First-principles data

(010) LaCuO3 surface [Pbcm, orthorhombic], 6.3 Å thick film
functional: HSE06
surface energy: 1.0 J/m2

(101) Nb4AlB surface [P4/mcc, tetragonal], 7.7 Å thick film
functional: r2SCAN+rVV10
surface energy: 2.9 J/m2

(100) CaNiAgGe surface [P4/nmm, tetragonal], 5.9 Å thick film
functional: PBEsol
surface energy: 0.9 J/m2

KCl2 [C2/m], (010) surface, 10.8 Å film
functional: HSE06
surface energy: 0.3 J/m2

Y4AlCl5 [C2/m], (010) surface, 3.7 Å film
functional: PET-MAD-S 1.6 (machine-learned potential)
surface energy: 0.7 J/m2

(101) VPd3Cu2 surface [P4/mmm, tetragonal], 13.2 Å thick film
functional: r2SCAN+SOC
surface energy: 1.9 J/m2

(101) RbCaF3 surface [P4/mbm, tetragonal], 14.5 Å thick film
functional: PBEsol+D3(BJ)
remark: doubtful: it includes the strain energy of another functional's geometry
surface energy: 0.8 J/m2

(001) CoSn4 surface [I41/acd, tetragonal], 17.3 Å thick film
functional: r2SCAN
surface energy: 0.6 J/m2

(110) VMoFe2 surface [P4/mmm, tetragonal], 7.7 Å thick film
functional: PBEsol
surface energy: 3.1 J/m2

Co3Al4 [R-3m], (0001) surface, 12.8 Å film
functional: PET-OMat-S (machine-learned potential)
surface energy: 1.6 J/m2

(001) Mg4La3 surface [I4/mmm, tetragonal], 16.5 Å thick film
functional: MACE-MPA-0 (machine-learned potential)
surface energy: 0.7 J/m2

(110) Ta3W5 surface [P4/mmm, tetragonal], 11.3 Å thick film
functional: EAM (force field)
surface energy: 2.3 J/m2